Simulation summary

1. MgRu$_2$Sb (space group Fm-3m): r²SCAN+rVV10 calculated band gap 0.00 eV
2. Tl3AsO4 (space group P63): hybrid DFT (HSE06) calculated band gap 3.39 eV
3. Ho3GaO6 (space group Cmc21): hybrid DFT (HSE06) (remark: without spin-orbit coupling) least vertical distance from the electrons' band to the next, near its edge, in HSE06, up to 5 eV 1.10 eV
4. (001)-oriented Rb$_2$Zn$_3$S$_4$ surface (space group Ibam): r²SCAN+rVV10 ionization potential 2.74 eV
5. (001)-oriented LaSc$_2$Si$_4$ surface (space group Immm): DFT (r2SCAN) work function 2.92 eV
6. Ba$_{16}$CoSc$_7$Mo$_8$O$_{48}$ (space group Fmmm): r²SCAN+U largest atomic moment 2.62 μB, magnetisation 0.00 T, lead of parallel spins over the best other order -12 meV per magnetic atom
7. (112)-oriented Zr$_2$Rh$_3$Pd$_3$ surface (space group Pmmm): DFT (r2SCAN) adsorption energy of H2O by r2SCAN -0.88 eV, adsorption energy of NH3 by r2SCAN -1.18 eV, adsorption energy of H2O less that of NH3 by r2SCAN 0.298 eV
8. Co$_8$Pd (space group I4/mmm), isolated Cr solute atom: DFT (r2SCAN) heat of solution of Cr 0.69 eV, heat of solution of Cr at saturation 1.22 eV, change of volume by one atom of Cr -2.5 Å³
9. Sc8ZrN6 (space group R-3): DFT (LDA) calculated band gap 0.00 eV
10. A15 niobium-germanium (space group Pm-3n): DFT (r2SCAN) formation energy -0.33 eV/atom
11. GaMoO$_4$ (space group I4$_1$md): harmonic phonons (r²SCAN+U, with PBEsol+U's Born charges) lowest optical phonon at Γ (negative if imaginary) by r2SCAN+U 143 cm⁻¹, highest phonon at Γ without the LO shift by r2SCAN+U 842 cm⁻¹, lowest phonon among the waves that double the cell (negative if imaginary) by r2SCAN+U 88 cm⁻¹, most imaginary phonon (negative, or 0 if there is none) by r2SCAN+U 0 cm⁻¹, top of the phonon spectrum by r2SCAN+U 843 cm⁻¹, mean phonon frequency by r2SCAN+U 394 cm⁻¹
12. MgVSi$_2$O$_6$ (space group C2/c): BEEF-vdW volume 11.4 Å³/atom
13. Cu2HgSiTe2S2 (space group C2): DFT (r2SCAN) formation energy -0.29 eV/atom
14. antiperovskite trisodium oxybromide: the study of doping limits (r²SCAN+rVV10, against HSE06's band edges) n-type doping limit below the conduction-band bottom -0.77 eV, p-type doping limit above the valence-band top 0.15 eV
15. BaMgO$_2$ (space group P3$_1$21): the RPA on the rivals' mixture (on r²SCAN's orbitals) energy above the rivals' mixture by the RPA 66 meV per atom
16. ZrSnF$_6$ (space group P2/c): r²SCAN+rVV10 formation energy -3.48 eV/atom